First-principles data

[DFT-PBE] Pr2Co7BP2 (space group P6/mmm): formation energy from the elements = -0.46 eV atom⁻¹
[PBE+D3(BJ)] rhombohedral ClNbSb (space group R3m, no. 160): formation energy from the elements = -0.53 eV atom⁻¹
[DFT-PBEsol] orthorhombic AgCl2Cs: formation energy from the elements = -1.25 eV atom⁻¹
[DFT-PBE] tetragonal Cl2CuLi (space group P4/mmm, no. 123): formation energy from the elements = -1.04 eV atom⁻¹
[DFT-PBEsol] PbZrNSb (space group P3m1): formation energy from the elements = -0.59 eV atom⁻¹
[PET-OMAD-S (machine-learned potential)] trigonal S3SeTi2 (space group P3m1, no. 156) (remark: doubtful: it includes the strain energy of another functional's geometry): formation energy from the elements = -1.31 eV atom⁻¹
[DFT (LDA)] Fe2CoNiB4 (space group Pm): formation energy from the elements = -0.49 eV atom⁻¹
[DFT-PBEsol] Sn2OF5 (space group C2/m): formation energy from the elements = -2.31 eV atom⁻¹